DFT results

Within r2SCAN meta-GGA, an O atom (bonded to 2 In, 1 Ga and 1 Zn; 3.09 Å from the defect) at an O vacancy (charge 0; the missing O was bonded to 1 In and 3 Zn; nearest metals Zn at 1.6 Å, In at 1.6 Å, Zn at 2.3 Å, Zn at 3.0 Å and Zn at 3.1 Å) in InGaZnO4 in a low-density amorphous state at 4.75 g/cm³ (remark: such values missed their lab check; a learned potential made the glass; includes a lasting rearrangement of the glass) is found to have a ¹⁷O quadrupole coupling constant (C_Q) of -2.89 MHz and an EFG tensor asymmetry of 0.72.